OH-terminated amorphous HfO2 (6.7 OH nm⁻²), reaction O-H* + HfCl4 → O-HfCl3* + HCl at a full inhibitor layer of butanoic acid (bound by nPrCOOH + OH* → C4H7O2* + H2O; 5.0 per nm²), 1.19 nm² cell, gas at 10 Pa by transition-state theory on optB88-vdW//r2SCAN+rVV10 (remark: not checked against measurements; a lower path may exist; from a constrained structure, not a true saddle; one patch of a glass that a learned potential made; with estimated vibrations) → log10 of the first-order rate constant for reaction of the adsorbed species, in s⁻¹, at 250 °C -20.4